DFT results

[rev-vdW-DF2] *MoO(OH)Cl2 + *H → *MoOCl2 + *H2O on Mo(111) (remark: this method puts whole depositions too far uphill): Δ_rE for separately adsorbed species = 0.98 eV
[rev-vdW-DF2] reaction Rh(hfac)* → Rh(CF3C(O)CC(CF3)O)* + H* on Rh(111), hfac: hexafluoroacetylacetonate (remark: this method puts whole depositions too far uphill): Δ_rE for separately adsorbed species = -0.08 eV
[r²SCAN+rVV10] GaN (10-10) surface, otherwise clean, reaction Cl* + H* → HCl(g) (recombinative desorption) at two bonded surface atoms (Ga-Cl and N-H), 1.32 nm² supercell (remark: not checked against measurements): energy of reaction to the separated products = 3.18 eV
[HSE06-D3(BJ)//r²SCAN+rVV10] amorphous MoO3 with an OH density of 4.1 nm⁻², as a model of native Mo oxide, reaction Hf(OtBu)4 → HfC16H36O4(H)* (in which the surface's O-H bond parts, with what it took from the surface in brackets; Hf(OtBu)4 = tetrakis(tert-butoxo)hafnium), surface cell area 1.46 nm² (remark: not checked against measurements; one patch of a glass that a learned potential made): E(adsorbed products) − E(separated reactants), with the surface annealed = -2.03 eV
[RPBE//rev-vdW-DF2] loss of one H atom from adsorbed CH3NH to the surface, forming CH2NH* and H*, on Si-terminated Mo3Si(110) (remark: not checked against measurements): Δ_rE for separately adsorbed species = 0.84 eV
[r²SCAN+rVV10] TiN(100) (clean surface), reaction [C5H4N]* + MoCl5 → Cl* + [C5H4N]MoCl4* at a full inhibitor layer of pyridine (bound by pyridine → C5H4N* + ½ H2; 4.5 per nm²), less one molecule per cell,, surface cell area 1.78 nm² (remark: not checked against measurements; in the adsorbed product the ligand only bridges to the surface; other bonds change too): adsorbed-product state energy with respect to the isolated reactants = -2.43 eV
[optB88-vdW//rev-vdW-DF2] elementary step Si2* → 2 Si* on NiAl(110) with mixed Al/Ni termination (remark: not checked against measurements): Δ_rE for separately adsorbed species = 0.21 eV
[rev-vdW-DF2] reaction dmap* → CH3N(CH3)CHCH(CH3)O* + H* on Si-terminated NiSi2(111), dmap: 1-dimethylamino-2-propoxide (remark: not checked against measurements): Δ_rE for separately adsorbed species = 0.61 eV